Calculated properties

We ran HSE06 on a La dopant on a Hf site next to a Mg dopant on a Hf site in m-HfO₂ (remark: shallow levels aren't counted) and found that its lowest stable charge is -3 e.

When a Zn dopant on a Ga site next to a Sb vacancy in zinc blende GaSb is calculated with HSE06 (remark: the host may rearrange around Zn_Ga–v_Sb(-2); shallow levels aren't counted), the lowest stable charge is -2 e.

When a Ge dopant on a Si site next to a Mg dopant on a Si site in β-Si₃N₄ (P6₃/m) is calculated with HSE06 (remark: Ge_Si–Mg_Si(-4) has rearranged away from the named sites; some electrons of Ge_Si–Mg_Si(-4) may be the host's own; Ge_Si–Mg_Si(-4) may not be converged; shallow levels aren't counted), the lowest stable charge is -4 e.

When a Si dopant on an Y site next to a Si dopant on an Y site in cubic Y₂O₃ (Ia-3) is calculated with HSE06 (remark: the host may rearrange around Si_Y–Si_Y(-2); shallow levels aren't counted), the lowest stable charge is -2 e.

We ran HSE06 on Mg on Hf's site next to Si on Hf's site in HfZrO4 (Pc) (an ordered alloy) (remark: some electrons of Mg_Hf–Si_Hf(-4) may be the host's own; Mg_Hf–Si_Hf(-4) may not be converged; shallow levels aren't counted) and found that its lowest stable charge is -4 e.

When a Hf dopant on an In site next to a W dopant on an In site in InGaZnO₄ (P2/m) (ordered mixed crystal) is calculated with HSE06 (remark: shallow levels aren't counted), the lowest stable charge is 2 e.

When an Al dopant on a Zn site next to a Te vacancy in ZnTe (F-43m) is calculated with HSE06 (remark: the host may rearrange around Al_Zn–v_Te(-1); Al_Zn–v_Te can rearrange into a lower defect; shallow levels aren't counted), the lowest stable charge is -1 e.

When an As dopant on a Si site next to an As dopant on a Si site in zinc blende Si₀.₅Ge₀.₅ (F-43m) (ordered mixed crystal) is calculated with HSE06 (remark: As_Si–As_Si can rearrange into a lower defect; shallow levels aren't counted), the lowest stable charge is 1 e.

We ran HSE06 on an Al dopant on a Ga site next to an O vacancy in monoclinic Ga₂O₃ (remark: shallow levels aren't counted) and found that its lowest stable charge is 0 e.

When a Be dopant on a Si site next to the F interstitial in 4H-SiC is calculated with HSE06 (remark: Be_Si–F_i can rearrange into a lower defect; shallow levels aren't counted), the lowest stable charge is -3 e.

We ran HSE06 on the H interstitial next to the H interstitial in alpha-Al₂O₃ (remark: shallow levels aren't counted) and found that its lowest stable charge is -2 e.

We ran HSE06 on a P dopant on a Si site next to a P dopant on a Si site in zircon-type ZrSiO₄ (remark: some electrons of P_Si–P_Si(-4) may be the host's own; P_Si–P_Si(-4) may not be converged; shallow levels aren't counted) and found that its lowest stable charge is -4 e.